{"formula": "ordered AlP0.5Sb0.5", "sg": "R3m", "xc": "PET-MAD-S 1.6 (machine-learned potential)", "minimum optical phonon frequency ω_min at the Γ point (imaginary modes negative) [1/cm]": 74.86}
{"formula": "Mg2Cr2Zr2O9", "sg": "P-3c1", "xc": "PBE+U", "atomic volume [Å³/atom]": 11.3}